Computed values

crystal; symmetry; system; functional; total energy per atom referenced to zero strain [meV atom⁻¹]; uniaxial stress (tension positive) [GPa]
Cd5SSe3Te; R3m; +1.2% uniaxial strain parallel to [11-20]; Stillinger-Weber (force field); 0.913; 0.869